Compound & System & Functional & Intrinsic atomic orbital charge on the central Zn [e] & Intrinsic atomic orbital charge on the leaving O [e] \\
\hline
second transition state in the aqueous cleavage of the Zn-O bond of Zn(OH)(H2O)2-OGa(OH)2(H2O) (a cluster model of an oxide of In, Ga, Zn or Sn, such as IGZO or ITO) by H2O2 (keeping its O-O bond) & 3 further explicit waters, etchant at 1 mol/L, a path on which the metal first binds the new group; at this point: Zn-O breaks & ωB97M-V/SMD//B3LYP-D4 & 1.55 & -0.89 \\
second transition state in the aqueous cleavage of the Zn-O bond of Zn(OH)(H2O)2-OIn(OH)2(H2O) (a cluster model of an oxide of In, Ga, Zn or Sn, such as IGZO or ITO) by F⁻ & 3 further explicit waters, etchant at 1 mol/L, a path on which the metal first binds the new group; at this point: Zn-O breaks & ωB97M-V/SMD//B3LYP-D4 & 1.56 & -1.01 \\